First-principles data

DD-r²SCAN run on zinc-blende SiGe, Au substituting for Si, ordered-alloy cell, N↑ − N↓ equivalent to 1 μB with defect charge 0 and 0 μB with defect charge -1 (remark: the spin is unsure; such values missed their lab check) finished: reorganization energy in charge state 0, from the optimized geometry of charge state -1 = 0.09 eV, dimensionless Huang–Rhys coupling constant S for the defect relaxing in charge state 0 from its charge -1 geometry = 6.5, 1D effective phonon energy ħΩ, charge 0, 0/-1 CCD = 14 meV, reorganization energy in charge state -1, from the optimized geometry of charge state 0 = 0.10 eV, dimensionless Huang–Rhys coupling constant S for the defect relaxing in charge state -1 from its charge 0 geometry = 7.2, 1D effective phonon energy ħΩ, charge -1, 0/-1 CCD = 14 meV